{"compound": "gaseous [(InH3)2]⁺", "system": "doublet, in loosely held pieces, cation of: indium trihydride dimer", "method": "ωB97X-D3(BJ)", "d(In–In) [Å]": 3.542, "d_min(In–H) [Å]": 1.675}
{"compound": "the reaction Ir(CH2CHCH2)2* → Ir(CH2CHCH2)* + CH2CHCH2* on Al/Ir-terminated IrAl(110)", "method": "optB88-vdW//rev-vdW-DF2", "remark": "this method puts whole depositions too far uphill; a bond is so stretched that an adsorbate may be little more than its pieces", "ΔrE for separately adsorbed species [eV]": -0.39}
{"compound": "gaseous ZrMe2⁻", "system": "doublet, anion of: dimethylzirconium", "method": "B2GP-PLYP-D3(BJ)//ωB97X-D3(BJ)", "remark": "spin-contaminated", "electronic energy difference E(quartet) − E(doublet) [eV]": 0.46}
{"compound": "rock-salt MgO", "system": "H-vacancy pair (H_i–v_Mg), charge 0, spin 1/2, about C4v symmetry, nucleus: Mg with 6 O at 2.04 to 2.15 Å, 2.14 Å from the atom with the most spin, mean of 4 alike", "method": "DD-PBE0 on HSE06 geometries", "remark": "HSE06, which gave the structure, may spread the hole too far; the isotropic part lacks core polarization", "A_iso(²⁵Mg) [MHz]": 2.04, "anisotropic ²⁵Mg hyperfine coupling constant b (A∥ = a + 2b) [MHz]": -0.25}
{"compound": "gas-phase reaction SnCl4(AsH3) → SnCl4 + AsH3", "method": "CCSD(T)//PBE0-D3(BJ)", "remark": "not checked against measurements; a ligand is only loosely held", "bond dissociation enthalpy (BDE) at 298 K [kJ/mol]": 5.7}
{"compound": "the reaction CH3OH* → CH3O* + H* on Si-terminated C54-TiSi2(111)", "method": "harmonic transition-state theory on r²SCAN+rVV10//rev-vdW-DF2", "remark": "the same calculation in rev-vdW-DF2 missed its lab check on barriers", "log₁₀ of the forward rate constant kf (s⁻¹) at 200 °C": 9.0, "log₁₀ of the forward rate constant kf (s⁻¹) at 300 °C": 9.7, "log₁₀ of the forward rate constant kf (s⁻¹) at 400 °C": 10.2, "base-10 logarithm of the per-site reverse rate constant in s⁻¹ at 300 °C and unit coverages": 1.7, "log₁₀ of the surface reaction probability per collision from the gas phase at 300 °C": -2.3}
{"compound": "N on O's site in amorphous InGaZnO4 of low density (5.24 g/cm³)", "system": "at an O site originally bonded to Zn at 2.00 Å, In at 2.04 Å, In at 2.05 Å, Fermi level at the conduction band minimum, against ½N2 and ½O2", "method": "HSE06 (relaxed in HSE06)", "remark": "a learned potential made the glass; not checked against measurements, and a related check on crystals missed; one site in one model", "defect formation energy E^f[X^q] for q = +1 [eV]": 5.06, "defect formation energy E^f[X^q] for q = 0 [eV]": 4.47, "defect formation energy E^f[X^q] for q = -1 [eV]": 3.61}
{"compound": "otherwise H-saturated Si(001)(2×1)", "system": "reaction SiH3CH3(g) → SiH2CH3* + H* (dissociative adsorption; SiH2CH3 goes to the Ge atom and H to the Si atom) at the two atoms of one dimer (bare Si and bare Ge), surface supercell of 2.36 nm²", "method": "r²SCAN+rVV10", "zero-point vibrational contribution to the activation energy out of the adsorbed precursor state [eV]": -0.02, "zero-point energy correction to the transition-state energy relative to the separated reactants [eV]": 0.01, "ZPE correction to the adsorption energy of the unreacted adsorbed state [eV]": 0.03, "zero-point vibrational energy (ZPVE) correction to the reaction energy of the product relative to the separated reactants [eV]": 0.04}
{"compound": "cleavage of the Si–N bond of the silicon nitride cluster model SiF3-N(SiH3)2 by HF in aqueous solution", "system": "3 additional explicit water molecules, 1 M etchant, associative mechanism", "method": "ωB97M-V/SMD//B3LYP-D4", "remark": "this method missed its lab check; ωB97M-V's Si-N barriers are far below those from measured etch rates", "gas-phase electronic energy component of the Gibbs free energy of activation at 25 °C [kJ/mol]": -2.4, "solvation contribution to the Gibbs free energy of activation (implicit solvent, 25 °C) [kJ/mol]": -19.7, "zero-point correction to the Gibbs free energy barrier at 25 °C [kJ/mol]": 1.9, "thermal enthalpy contribution to the Gibbs free energy of activation at 25 °C [kJ/mol]": 0.0, "-TΔS term in the Gibbs free energy barrier at 25 °C [kJ/mol]": 54.1}
{"compound": "beta-Ga2O3", "space_group": "C2/m", "system": "C atom occupying an O lattice site (C_O), O site with 3 Ga ligands, mean bond length 1.87 Å, net spin moment 0 μB when the charge is 0 and 1 μB when it is -1", "method": "r²SCAN", "remark": "this method missed its lab check", "(0/-1) level relative to the valence band maximum [eV]": 2.59, "(0/-1) level's depth below the conduction band minimum [eV]": 0.43}
{"compound": "baddeleyite-type HfO2", "system": "Ni atom occupying a Hf lattice site (Ni_Hf), total magnetic moment 1 μB for q = -1 and 2 μB for q = -2", "method": "HSE", "remark": "the spin is unsure; such energies were too low in their lab check", "vertical emission energy for radiative capture of an electron by the defect in charge state -1 [eV]": 3.00, "vertical photoionisation energy for electron release from charge state -2 [eV]": 5.32}
{"compound": "a regular Si-N bond near the interface of Si2N2O on Si(001)", "system": "2.2 Å into the amorphous Si2N2O from interface 1, total charge 0, reaction: Si-N + H2 → Si-H + H-N", "method": "HISS + transition-state theory with a kT/h prefactor", "remark": "one path at one site in one model; not checked against measurements", "log10 of the ZPE-corrected forward rate constant in s⁻¹ at 125 °C": 0.8, "log10 of the ZPE-corrected forward rate constant in s⁻¹ at 400 °C": 6.0, "log10 of the ZPE-corrected reverse rate constant in s⁻¹ at 125 °C": -10.2, "log10 of the ZPE-corrected reverse rate constant in s⁻¹ at 400 °C": -0.5}
{"compound": "protonolysis reaction AlCl3(g) + HI(g) → AlCl2I(g) + HCl(g)", "method": "PBE0-D3(BJ)//ωB97X-D3(BJ)", "enthalpy of reaction at 298 K [kJ/mol]": 7.9}
{"compound": "the aqueous cleavage of the Sn-O bond of Sn(OH)3-OSn(OH)2CH3 (a cluster model of a tin-oxo resist) by HF", "system": "3 further explicit waters, etchant at 1 mol/L, a path on which the metal first binds the new group", "method": "ωB97M-V/SMD//B3LYP-D4", "remark": "this method missed its lab check; rough, as its top isn't a saddle; the metal has fewer neighbors than in many solids, so may react far more easily than its film; the metal may hold too few waters; ωB97M-V's barriers on metals are below measured ones; forms with a further bridge, which can be much lower, were left out", "gas-phase electronic energy component of the Gibbs free energy of activation at 25 °C [kJ/mol]": -3.7, "solvation contribution to the Gibbs free energy of activation (implicit solvent, 25 °C) [kJ/mol]": 51.5, "zero-point correction to the Gibbs free energy barrier at 25 °C [kJ/mol]": -5.1, "thermal enthalpy contribution to the Gibbs free energy of activation at 25 °C [kJ/mol]": 2.3, "-TΔS term in the Gibbs free energy barrier at 25 °C [kJ/mol]": -6.8}
{"compound": "the gas-phase dissociative electron attachment e⁻ + SiHF2Cl → SiF2Cl + H⁻", "method": "ωB97M-V//ωB97X-D3(BJ)", "remark": "not checked against measurements", "thermochemical threshold Eth(0 K) [eV]": 3.39}
{"compound": "CoCl2(10-14) slab", "system": "reaction Co* + 2 Cl* + 2 CO(g) → Co vacancy + CoCl2(CO)2(g) at a top Co atom (originally bonded to 5 Cl), cell area 1.49 nm²", "method": "RPBE//r²SCAN+rVV10", "remark": "not checked against measurements; another spin state is close in energy", "ΔE_rxn per atom removed (overall reaction) [eV]": -0.79}
{"compound": "gas-phase reaction Al(CH3CH(CH2)CH3)2(CH2CHCH2) → AlH(CH3CH(CH2)CH3)(CH2CHCH2) + CH3C(CH2)CH3", "method": "transition-state theory on ωB97M-V//PBE0-D3(BJ) with Lindemann falloff", "remark": "this method missed its lab check on main-group rates; a bond opens before this saddle, over an unknown barrier", "log k upper limit (base 10, k in s⁻¹) at 300 °C and 100 Pa N2": 2.7}
{"compound": "Al replacing Si in the Mo(110) / a-SiO2 / Mo(110) stack with 1.8 O atoms per nm² in excess", "system": "6.6 angstrom from the electrode's outer atomic plane at interface no. 1, inside non-crystalline SiO2, bonding partners 4 O, 8.9×10¹³ per square centimetre", "method": "HSE", "remark": "one site in one model; includes a wider rearrangement of the stack; a lone defect's would differ; a hybrid's energy for a metal is a doubtful reference; not checked against measurements", "formation energy at the electrode's Fermi level (against fcc Al and Si) [eV]": -0.36}
{"compound": "Si2ON2", "space_group": "Cmc21", "system": "As atom occupying a N lattice site (As_N)", "method": "HSE", "closest arsenic–nitrogen distance, charge state +2 [Å]": 2.17, "magnitude of the As displacement from its lattice site for defect charge +2 [Å]": 1.45, "closest arsenic–silicon distance, charge state +1 [Å]": 2.20, "magnitude of the As displacement from its lattice site for defect charge +1 [Å]": 0.82, "closest arsenic–silicon distance, charge state 0 [Å]": 2.20, "magnitude of the As displacement from its lattice site for defect charge 0 [Å]": 1.11}
{"compound": "LiIr", "space_group": "P-6m2", "method": "TASK", "remark": "not checked against measurements", "(ρ₀λ)_a, constant mean free path [×10⁻¹⁶ Ω m²]": 5.36, "ρλ along the c axis at constant λ [×10⁻¹⁶ Ω m²]": 1220, "(ρ₀λ)_avg, average over transport directions, constant mean free path [×10⁻¹⁶ Ω m²]": 8.02}
{"compound": "threefold-coordinated N with a dangling bond (bonded to two Ga and one Al) near Si3N4/Al0.25Ga0.75N interfaces on polar Al0.25Ga0.75N faces", "system": "d = 1.1 Å into Al0.25Ga0.75N, interface 2: N-polar Al0.25Ga0.75N(000-1)/Si3N4", "method": "HSE", "remark": "one site in one model", "net spin magnetic moment in charge state -1 [Bohr magnetons]": 0.00, "N–Al bond length, the shortest bond of the N atom, in charge state -1 [Å]": 1.812, "IAO-based partial atomic charge on N at total charge -1 [e]": -1.00}
{"compound": "gas-phase dissociative ionization e⁻ + TeH(SMe) → TeH + SMe⁺ + 2 e⁻", "method": "PBE0-D3(BJ)//ωB97X-D3(BJ)", "remark": "not checked against measurements", "thermochemical threshold Eth(0 K) [eV]": 11.20}
{"compound": "corundum (Al2O3)", "system": "Ga-C pair (Ga_Al–C_Al), charge +1, C1 symmetry, local vibrational mode: the 3rd highest of 3, mostly of atoms other than the defect's C", "method": "PBEsol at r²SCAN's lattice", "remark": "its lab check passed, but had no case like this", "harmonic wavenumber [cm⁻¹]": 1034}
{"compound": "gaseous Ir(C4H6)", "system": "name: (butadiene)iridium", "method": "r²SCAN-D4//ωB97X-D3(BJ)", "remark": "not checked against measurements", "vertical ionization energy [eV]": 6.65, "adiabatic ionisation energy [eV]": 6.42, "EA_vert [eV]": 0.58, "adiabatic electron affinity (AEA) [eV]": 1.07, "vertical detachment energy of the anion [eV]": 1.15}